DFT results

According to BLYP, monoclinic SnY$_2$Se$_4$ (space group C2/m) has a mean atomic volume of 32.0 Å³ per atom. At the hybrid DFT (HSE06) level, Ba3LaO4 (space group C2/m) shows a mean atomic volume of 19.8 Å³ per atom. According to PBEsol+D3(BJ), Al2SnI6 (space group R3) has a mean atomic volume of 35.7 Å³ per atom. According to DFT-PBEsol, monoclinic Ni$_4$Ti$_2$ZrHfGe$_4$ (space group Pm) has a mean atomic volume of 15.5 Å³ per atom. At the DFT (r2SCAN) level, cubic Sn$_3$Si$_5$ (space group P$\bar{4}$3m) shows a mean atomic volume of 25.3 Å³ per atom. At the hybrid DFT (HSE06) level, K2AgAuTe2 (space group P-6m2) shows a mean atomic volume of 32.2 Å³ per atom. At the r2SCAN+D3(BJ) level, AlGaN2 (space group Cmmm) shows a mean atomic volume of 11.3 Å³ per atom. At the PET-OMat-S (machine-learned potential) level, cubic SnTi$_3$ (space group Pm$\bar{3}$m) (+0.8% biaxial strain in the (001) plane) shows a mean atomic volume of 18.0 Å³ per atom. According to BLYP, tetragonal Ag$_2$TiSb (space group P4/mmm) has a mean atomic volume of 20.4 Å³ per atom. According to DFT-PBEsol, MgCd3S4 (space group I-42m) has a mean atomic volume of 24.1 Å³ per atom. At the PET-OMat-S (machine-learned potential) level, rhombohedral VAlCl$_6$ (space group R$\bar{3}$) shows a mean atomic volume of 21.5 Å³ per atom. According to r2SCAN+SOC, tetragonal ZnAu$_2$La$_3$ (space group P4/mmm) has a mean atomic volume of 26.6 Å³ per atom. At the optB86b-vdW level, Mn3Pt (space group Pm-3m) shows a mean atomic volume of 11.8 Å³ per atom. According to optPBE-vdW, In3GaAl2N6 (space group P3m1) (-2.4% biaxial strain in the (0001) plane) has a mean atomic volume of 13.1 Å³ per atom. According to DFT-PBEsol, rhombohedral Al$_3$InAs$_2$Sb$_2$ (space group R3m) (-3% biaxial strain in the (0001) plane) has a mean atomic volume of 26.1 Å³ per atom. At the WC level, tetragonal Ga$_2$AgNaTe$_4$ (space group I$\bar{4}$) (-2.25% biaxial strain in the (001) plane) shows a mean atomic volume of 31.4 Å³ per atom.